DFT results

crystal; space group; theory; DOS within ~0.2 eV of E_F [states/eV per atom]; spin polarization around the Fermi energy [%]; maximum local spin moment [μB]
BiO2Tb2; No. 139; GGA-PBE; 1.738; -92.77; 5.756